{"formula": "beryllium hafnium oxide (Be3Hf2O7)", "sg": "#113", "xc": "hybrid DFT (HSE06)", "calculated band gap [eV]": 5.6}
{"formula": "CdZn2F6", "sg": "Pnma", "case": "(010) surface", "xc": "DFT (r2SCAN)", "surface energy [J/m²]": 0.7}
{"formula": "cesium strontium fluoride (Cs2SrF4)", "sg": "#139", "xc": "hybrid DFT (HSE06)", "calculated band gap [eV]": 7.7}
{"formula": "Ag14In6Ga7RhO28", "sg": "#147", "xc": "r²SCANh", "calculated band gap [eV]": 1.6}
{"formula": "HfTa2Co2CuInSn2", "sg": "P3m1", "case": "(10-12) surface, no spin", "xc": "DFT (r2SCAN)", "remark": "may be polar", "surface energy [J/m²]": 2.0}
{"formula": "zinc palladium oxide (Zn2PdO3)", "sg": "#131", "case": "(201) slab", "xc": "DFT (r2SCAN)", "remark": "may be polar", "surface energy [J/m²]": 1.4}
{"formula": "LiCuAl2S4", "sg": "P-4m2", "xc": "hybrid DFT (HSE06)", "calculated band gap [eV]": 3.1}
{"formula": "LiAgMgZn3Al2O8", "sg": "#1", "xc": "hybrid DFT (HSE06)", "calculated band gap [eV]": 2.8}